LaSe(100) on Cu(110), lattice match 3 by r2SCAN+rVV10 => ideal work of separation (W_sep) 1.66 J/m2, smallest cross-interface atomic separation 2.61 Å, Φ(LaSe) − Φ(Cu) -2.17 eV
ScVO4(110) on LuVO4(110), lattice match 2 by r2SCAN+rVV10 => ideal work of separation (W_sep) 2.21 J/m2, smallest cross-interface atomic separation 2.14 Å, interfacial dipole shift 0.171 eV
Al(111) on Ru2Si(010), lattice match 2 by r2SCAN+rVV10 => ideal work of separation (W_sep) 3.94 J/m2, smallest cross-interface atomic separation 2.41 Å, Φ(Al) − Φ(Ru2Si) -0.745 eV
Pnma SrZnO2(101) on P63mc CdS(10-10) by r2SCAN+rVV10 => ideal work of separation (W_sep) 0.824 J/m2, smallest cross-interface atomic separation 2.20 Å, interfacial dipole shift -2.05 eV
I4/mcm Nb5Si3(110) on P3121 AlAsO4(01-12) by r2SCAN+rVV10 (remark: this method failed a lab check: work of separation) => ideal work of separation (W_sep) 2.72 J/m2
TiN(100) on RbSmS2(0001) by r2SCAN+rVV10 (remark: this method failed a lab check: work of separation) => ideal work of separation (W_sep) 0.215 J/m2
TaC(100) on SrSnO3(001) by r2SCAN+rVV10 (remark: this method failed a lab check: work of separation) => ideal work of separation (W_sep) 2.25 J/m2
Fm-3m NiSi2(110) on Pm-3m HfRu(110) by r2SCAN+rVV10 => ideal work of separation (W_sep) 3.66 J/m2, smallest cross-interface atomic separation 2.52 Å, Φ(NiSi2) − Φ(HfRu) 0.156 eV